crystal, space group, case, method, remark, density of states within about 0.4 eV of the Fermi level [states/eV per atom]
Mo-Ru-Co compound Mo2Ru3Co3, Amm2, -, HSE06, -, 0.507
SrPdP (strontium palladium phosphide), Amm2, -, LDA, -, 0.494
Sn2GeSi2, Imm2, "In atom occupying a Si lattice site (site 4 of 4), 25% In", r2SCAN, -, 0.169
Ge3C2, I-4m2, "neutral Ge vacancy (site 1 of 4), 50-atom cell", r2SCAN, -, 0.168
Ta-Ru compound Ta2Ru, P-3m1, "Ti atom occupying a Ta lattice site (next to 5 Ru and 3 Ta), 1 in 24", r2SCAN+SOC, -, 0.434
Zr-Ga-Al compound Zr4GaAl, P4/mcc, "Zn atom occupying a Ga lattice site, 1 in 4", HSE06, -, 0.880
PtPdSi (platinum palladium silicide), Pnma, "neutral Si vacancy, 24-atom cell", r2SCAN+SOC, -, 0.324
Ti-Ag-Cu-Al compound TiAgCuAl9, P4mm, -, LDA, -, 0.424
SnZnTe2 (tin zinc telluride), Pmmn, -, LDA, doubtful, 0.134
Hf2NiSi2, P4/mbm, "neutral Si vacancy, 30-atom cell", BEEF-vdW, -, 0.435
Ti5Si3 (titanium silicide), P63/mcm, "Ru atom occupying a Si lattice site, 1 in 12", PBEsol, -, 0.797
Sc-Zr-Fe-Bi compound Sc3Zr3FeBi2, P-62m, "neutral Sc vacancy, 27-atom cell", r2SCAN+SOC, -, 0.942